{"compound": "regular Si atom (as a self-trapping site) near the interface of amorphous HfO2 on amorphous SiO2", "system": "a-SiO2 side, 2.9 Å from interface 1, site with 4 O nearest neighbors", "method": "DFT-r2SCAN", "remark": "one site in one model; a nearby site is lower; not converged with the cell's size; the same calculation in HSE06 missed its lab check", "effective Hubbard correlation energy U of the defect at charge -1 [eV]": -0.35}
{"compound": "Si monovacancy near the interface between HfSiO4 and Si(001)", "system": "at a depth of 8.6 Å in the Si from interface 1, between its upper (001) surface and HfSiO4, site bound to 4 Si", "method": "TASK", "remark": "one site in one model; the defect moves or rebonds away from this site; not converged with the cell's size; the same calculation in HSE06 missed its lab check", "effective Hubbard correlation energy U of the defect at charge 0 [eV]": 0.68, "effective Hubbard correlation energy U of the defect at charge -1 [eV]": 0.37}